DFT results

| Formula | Method | Remark | Thermochemical threshold E_th(0 K) [eV] |
|---|---|---|---|
| production of SiH3⁻ plus B(SiH3) by dissociative attachment of a free electron to vapor-phase B(SiH3)2 | CCSD(T)//ωB97X-D3(BJ) | not checked against measurements; a structure keeps a stray imaginary mode | 1.78 |